First-principles data

crystal & functional & result \\
\hline
second variant of the (10-13) grain boundary in ruthenium with one carbon atom in each of interstices 1, 2 and 3 & PET-MAD (a learned potential) & segregation energy per defect -0.423 eV; boundary energy 0.00361 J/m²; excess volume 0.834 Å \\
a (10-14) grain boundary in Ru with S in hole 1, in a 2-fold cell & PET-MAD (a learned potential) & segregation energy per defect -1.94 eV; boundary energy 0.982 J/m²; excess volume 0.430 Å \\
Σ = 3 (111) boundary in copper with one S_Cu (large-volume site) and one vacancy V_Cu (small-volume site) per 5× cell & PET-MAD (a learned potential) & segregation energy per defect -0.232 eV; boundary energy 0.44 J/m²; excess volume 0.798 Å \\
B hopping along Si²⁺-O-Si⁴⁺ at a Si(001)/SiO2 interface, model B (across 20: Si-O-Si 149°) & PET-MAD (a learned potential) & energy change in the hop 0.123 eV; migration barrier 0.896 eV \\
Ga substituting for Ge in plane 1 at the interface of amorphous Ti$_{0.33}$(Si,Ge)0.67 on Si$_{0.5}$Ge$_{0.5}$ (site 3, with 1 Ti, 2 Ge and 1 Si neighbors, sample 2) & r2SCAN (VASP, relaxed) & segregation energy from the bulk -0.159 eV; shift of the electron barrier 0.140 eV; volume added by the dopant -2.48 Å³ \\
a Σ19(331) grain boundary in Ir with S in hole 1 & PET-MAD (a learned potential) & segregation energy per defect -2.37 eV; excess volume 1.05 Å \\
Si migration along the Si⁰–C–O path, with C substituting for Si¹⁺, at the Si(110)/SiO$_2$ interface under +1.0% strain (model G, entry 55, Si–Si distance 2.34 Å, Si–O–Si angle 150°) & PET-MAD (a learned potential) & formation energy relative to the atom in crystalline Si 2.74 eV; energy change in the hop -2.40 eV \\
insertion of AlCl into the H$_3$Si–GeH$_3$ bond & CCSD(T) (Psi4, jul-cc-pV(D+d)Z) & insertion barrier 135.26 kJ/mol; reaction energy -57.11 kJ/mol; singlet-triplet gap of the attacker 287.67 kJ/mol \\
Sb_Si at the a-Ti$_{0.50}$Si$_{0.50}$/Si contact (sample 23, plane 2, site 4, neighbours: 2 Ti, 3 Si) & a tunnelling model on HSE06+SOC & log10 of the contact resistivity in Ω cm² -9.26 \\
O adlayer formed by exposing a monolayer of Pt on Ir(111) to 300 langmuir of O$_2$ at 600 K & kinetic Monte Carlo on the mean of r2SCAN and BEEF-vdW & oxygen coverage 0.00 ML \\
Ge hopping along Si⁰-Si¹⁺-O at a Si(110)/SiO2 interface, model D (entry 16: Si-Si 2.34 Å, Si-O-Si 128°) & PET-MAD (a learned potential) & formation energy relative to the atom in crystalline Si 3.48 eV; energy change in the hop -0.612 eV \\
As migration along O-Si⁴⁺-O at the Si(110)/SiO$_2$ interface under -1.2% strain (model A, around site 29, Si-O-Si angles 143° and 157°) & PET-MAD (a learned potential) & formation energy relative to the atom in crystalline Si 3.85 eV; energy change in the hop 0.754 eV \\
Σ3(112) GB of W with P_i at site 1 and S_W at the loose site (2× cell) & PET-MAD (a learned potential) & segregation energy per defect -1.18 eV; excess volume 1.06 Å \\
O$_2$ on the Al(111) surface with 3/4 monolayer of preadsorbed oxygen & the mean of r2SCAN and BEEF-vdW & O2 dissociation barrier 0.00 eV; O2 dissociative adsorption energy -10.4 eV; work function before O2 arrives 4.62 eV \\
Se for Ge in plane 5 (site 4, with 3 Ge and 1 Si as neighbours) at a contact of amorphous Ti0.33(Si,Ge)0.67 on Si0.5Ge0.5, sample 4 & a tunnelling model on r2SCAN (VASP, relaxed) & log10 of the contact resistivity in Ω cm² -9.36 \\
B dopant occupying Si site 1 in layer 3 of an amorphous Ti$_{0.50}$(Si,Ge)0.50 contact to Si$_{0.5}$Ge$_{0.5}$ (2 Ge and 2 Si nearest neighbors, sample 16) & PET-MAD (a learned potential, unrelaxed) & segregation energy from the bulk 0.179 eV \\
Σ11(113) coincidence-site-lattice boundary in copper hosting oxygen in interstitial cavity 1 (cell size ×2) & DFT (r2SCAN) & segregation energy per defect -0.659 eV; boundary energy -0.142 J/m²; excess volume 0.426 Å \\
Σ = 7 (123) CSL boundary in molybdenum (second structure) with interstitial carbon in cavity 1 & r2SCAN (CP2K, on a learned potential's structure) & specific resistance 0.9027 fΩ m² \\
P_Si at the a-Ti$_{0.50}$Si$_{0.50}$/Si contact (sample 7, plane 1, site 3, neighbours: 4 Ti, 2 Si) & a tunnelling model on HSE06 (VASP, unrelaxed) & log10 of the contact resistivity in Ω cm² -9.20 \\
Si hopping along Ge(for Si³⁺)-O-Si⁴⁺ at a Si(110)/SiO2 interface, model D (across 3: Si-O-Si 125°) at +4.0% strain & PET-MAD (a learned potential) & energy change in the hop 1.47 eV; migration barrier 2.14 eV \\
a-Ni$_{0.50}$Si$_{0.50}$/Si contact sample #3 with Si-site C in the film (site #2, neighbors 3 × Ni, 2 × Si) & HSE06+SOC & segregation energy from the bulk 1.63 eV; shift of the electron barrier -0.111 eV \\
P_Si in the film at the a-Ti$_{0.50}$(Si,Ge)0.50/Si$_{0.5}$Ge$_{0.5}$ interface (sample 11, site 1, coordination: 2 Ge, 2 Si) & DFT (r2SCAN) & volume added by the dopant -1.15 Å³; energy left once the dopant is taken out 0.0017 eV; volume change left once the dopant is taken out, in size 0.13 Å³ \\
a Σ17(334) grain boundary in Mo & r2SCAN (CP2K, on a learned potential's structure) & specific resistance 0.6607 fΩ m² \\
O adsorbed on monolayer Fe on W(110) & the mean of r2SCAN and BEEF-vdW & O adsorption energy at 1/4 ML -3.60 eV; upright O vibration at 1/4 ML 455 cm⁻¹; energy of swapping the top two layers under oxygen 0.17 eV/atom \\